First-principles data

a C vacancy near the interface of SiO2 on the polar faces of 4H-SiC (model 3), 5.8 Å into the 4H-SiC from interface 2, the C face, (000-1), of 4H-SiC against SiO2, at a site bonded to 4 Si by DFT-HSE06 (remark: one site in one model; this method missed its lab check) -> vertical level above valence band of 4H-SiC (charge +1 to 0) 2.23 eV, relaxation energy after the vertical transition (charge +1 to 0) 0.66 eV, vertical level above valence band of 4H-SiC (charge 0 to +1) 0.86 eV, relaxation energy after the vertical transition (charge 0 to +1) 0.71 eV, mass-weighted displacement ΔQ between the charge states (+1/0) 2.2 amu^½ Å